Calculated properties

According to GGA-PBEsol, CaZnO2 (space group P-6m2) has a bulk modulus B of 112 GPa. According to SevenNet-0 (machine-learned potential), Zn4Hg3MgS8 (space group Pm, No. 6) has a bulk modulus B of 56 GPa. According to MACE-MPA-0+D3(BJ) (machine-learned potential), Be3Cd3SSe5 (space group P3m1, No. 156) has a bulk modulus B of 64 GPa. At the SevenNet-0+D3(BJ) (machine-learned potential) level, Lu2InN3 (space group Immm) shows a bulk modulus B of 157 GPa. According to PET-OMat-S (machine-learned potential), CuAgRbBr4 (space group I-4m2, No. 119) has a bulk modulus B of 16 GPa. According to WC, PtTaSi (space group F-43m, No. 216) has a bulk modulus B of 198 GPa. According to PET-MAD-S 1.6 (machine-learned potential), Zr3CN (space group R-3, No. 148) has a bulk modulus B of 167 GPa. According to PET-OMat-S (machine-learned potential), AlAuIn4As5P (space group Cm, No. 8) has a bulk modulus B of 55 GPa. According to SevenNet-0 (machine-learned potential), NbSi5C6 (space group P3m1, No. 156) has a bulk modulus B of 204 GPa. At the LDA level, PtAu7 (space group Fm-3m) shows a bulk modulus B of 200 GPa. At the GGA-PBE level, ZnCdTe2 (space group P3m1, No. 156) shows a bulk modulus B of 38 GPa. At the GGA-PBEsol level, Pb2Ge (space group Fm-3m, No. 225) shows a bulk modulus B of 47 GPa. According to GGA-PBEsol, YSc2BN4 (space group I4/mmm) has a bulk modulus B of 169 GPa. According to PET-OMat-S (machine-learned potential), CrPbO3 (space group Pm-3m, No. 221) (remark: not the ground state) has a bulk modulus B of 150 GPa. As measured, it has a bulk modulus of 59 GPa (cubic perovskite, low-pressure phase, 298 K, equation-of-state fit with pressure derivative fixed at 4, high-pressure XRD). According to PET-OMAD-S (machine-learned potential), Nb4AsP3 (space group Cm, No. 8) has a bulk modulus B of 172 GPa. According to GFN1-xTB (tight binding), B1 GeC has a bulk modulus B of 164 GPa. At the AM05 level, Ir2Sb (space group Fm-3m, No. 225) shows a bulk modulus B of 221 GPa. According to PET-OMat-S (machine-learned potential), Au2O3 (space group Fdd2) has a bulk modulus B of 80 GPa. According to GGA-PBE, InCuNa2P2 (space group P-4m2, No. 115) has a bulk modulus B of 43 GPa. According to SevenNet-l3i5 (machine-learned potential), antiperovskite Co4N (fixed Mn4N cell) has a bulk modulus B of 197 GPa. According to GGA-PBEsol, CuLa (space group Pm-3m, No. 221) has a bulk modulus B of 59 GPa. According to GFN1-xTB (tight binding), SnSi7Ge8 (space group P-4m2, No. 115) has a bulk modulus B of 75 GPa. At the MACE-MPA-0+D3(BJ) (machine-learned potential) level, TiSrO3 (space group R3m, No. 160) shows a bulk modulus B of 142 GPa. Experiment gives TiSrO3 (cubic perovskite, Pm-3m) a bulk modulus of 174 GPa (adiabatic). At the optB88-vdW level, P-AuBr shows a bulk modulus B of 21 GPa.